Calculations on the complex formed by a F dopant on a N site and a F interstitial defect in wurtzite GaN (space group P6_3mc, hexagonal) with HSE (remark: F_i can rearrange into a lower defect) yield a pairing energy (energy released on pairing) for Fermi level at the valence band maximum of 1.37 eV, a pairing energy (energy released on pairing) for Fermi level in the middle of the gap of 2.83 eV, a pairing energy (energy released on pairing) for Fermi level at the conduction band minimum of 1.80 eV and a pairing energy (energy released on pairing) for neutral defects of 4.33 eV.
Calculations on a dilute La solute in MnCu7 (space group Fm-3m) with r²SCAN (remark: it replaces Cu) yield a heat of solution ΔH_sol at the solubility limit of 3.00 eV and a volume change of 24.8 Å³ per solute atom.